With DFT-r2SCAN, we obtain for InSn intermetallic (Cmme) an E$_{f}$ of 0.11 eV atom⁻¹.
With PET-MAD-S 1.6 (machine-learned potential), we obtain for CdAl$_{3}$ intermetallic (P$\bar{6}$m2) an E$_{f}$ of 0.10 eV atom⁻¹.
Calculations on Ba2YInTe5 (Cmc21) with optB88-vdW (remark: doubtful: it includes the strain energy of another functional's geometry) yield an E$_{f}$ of -1.38 eV atom⁻¹.
Calculations on Sn$_{4}$GeS$_{5}$Se$_{5}$ (P3m1) with PBE+D3(BJ) yield an E$_{f}$ of -0.40 eV atom⁻¹.